When Ga₂SiTe [#122] is calculated with HSEsol, the volume is 25.3 Å3/atom. When LiMg₃Zn [#63] is calculated with r2SCAN, the ρel-ph (T = 300 K, lowest-resistivity direction) is 6.38 μΩ cm.